First-principles data

Task: estimate the the Wannier-Mott model (on r2SCAN's masses and permittivity) result for ilmenite-type SnCdO₃ (remark: by the Wannier-Mott model).
Answer: theoretical binding energy of the exciton associated with the optical gap 0.16 eV

Q: What does the Wannier-Mott model (on r2SCAN's masses and permittivity) give for Cd₂MgSe₃ (Imm2, orthorhombic) (remark: by the Wannier-Mott model)?
A: The theoretical binding energy of the exciton associated with the optical gap is 0.05 eV.

Task: estimate the the Wannier-Mott model (on r2SCAN's masses and permittivity) result for Zn₄Se₃S (P-43m, cubic) (remark: by the Wannier-Mott model).
Answer: theoretical binding energy of the exciton associated with the optical gap 0.03 eV

Q: What does the Wannier-Mott model (on r2SCAN's masses and permittivity) give for Mo₂Te₃Se (P2₁/m, monoclinic) (remark: by the Wannier-Mott model)?
A: The theoretical binding energy of the exciton associated with the optical gap is 0.02 eV.